Calculated properties

WC predicts that CdPbAsP(010) (Cc) (t_film = 12.9 Å) (remark: doubtful: it includes the strain energy of another functional's geometry) has a surface energy σ of 0.6 J m-2.

r2SCAN predicts that Hg_Zn (site 3 of 3) in SrCa2Zn9 (C2/m) (1 out of 27) has a DOS within ~0.4 eV of E_F of 0.391 states/eV per atom.